Calculated properties

Crystal, Symmetry, Functional, Remark, Result
Zr2Ni2GeSb, I-42d, SevenNet-l3i5 (machine-learned potential), -, polycrystalline shear modulus in the Voigt-Reuss-Hill approximation 38.37 GPa; polycrystalline Young's modulus (Hill) 105.3 GPa; stiffness matrix element C11 203.2 GPa; stiffness matrix element C12 102.6 GPa; stiffness matrix element C13 103.4 GPa; stiffness matrix element C33 205.9 GPa
tetragonal MnC4N6, P4_2/mnm, GGA-PBEsol, not the ground state, polycrystalline shear modulus in the Voigt-Reuss-Hill approximation 8.01 GPa; polycrystalline Young's modulus (Hill) 22.04 GPa; stiffness matrix element C11 20.74 GPa; stiffness matrix element C12 18.90 GPa
AtBr3, Cmc21, rVV10, -, polycrystalline shear modulus in the Voigt-Reuss-Hill approximation 7.69 GPa; polycrystalline Young's modulus (Hill) 20.25 GPa; Poisson's ratio (Voigt–Reuss–Hill average) 0.317
FePdNi4, C2/m, EAM (force field), -, polycrystalline shear modulus in the Voigt-Reuss-Hill approximation 59.06 GPa; polycrystalline Young's modulus (Hill) 156.8 GPa; Poisson's ratio (Voigt–Reuss–Hill average) 0.328; longitudinal wave velocity of the polycrystalline aggregate 4.968 km s⁻¹; isotropic aggregate V_S 2.516 km s⁻¹; Debye temperature derived from elastic moduli 369.1 K
triclinic YPSe4, P-1, rVV10, -, polycrystalline shear modulus in the Voigt-Reuss-Hill approximation 11.25 GPa; polycrystalline Young's modulus (Hill) 29.05 GPa; Poisson's ratio (Voigt–Reuss–Hill average) 0.291
triclinic Gd3CuO6, P-1, SevenNet-0+D3(BJ) (machine-learned potential), -, polycrystalline shear modulus in the Voigt-Reuss-Hill approximation 38.02 GPa; polycrystalline Young's modulus (Hill) 99.56 GPa; Poisson's ratio (Voigt–Reuss–Hill average) 0.309; longitudinal wave velocity of the polycrystalline aggregate 4.154 km s⁻¹; isotropic aggregate V_S 2.183 km s⁻¹; Debye temperature derived from elastic moduli 308.0 K
hexagonal V2FePt6, P-62m, SevenNet-0 (machine-learned potential), not the ground state, polycrystalline shear modulus in the Voigt-Reuss-Hill approximation 43.92 GPa; polycrystalline Young's modulus (Hill) 123.6 GPa; stiffness matrix element C11 302.6 GPa; stiffness matrix element C12 196.9 GPa; stiffness matrix element C13 164.7 GPa; stiffness matrix element C33 342.9 GPa
monoclinic Pd5Pt3Zn3, Cm, PET-OMAD-S (machine-learned potential), -, polycrystalline shear modulus in the Voigt-Reuss-Hill approximation 51.24 GPa; polycrystalline Young's modulus (Hill) 141.0 GPa; ω_max(Γ) of the simulation cell 202.3 cm^-1; alloy formation enthalpy from the C2/m parent compounds Pd8Zn3 and Pt8Zn3 -0.609 meV atom⁻¹; Poisson's ratio (Voigt–Reuss–Hill average) 0.375; longitudinal wave velocity of the polycrystalline aggregate 4.306 km s⁻¹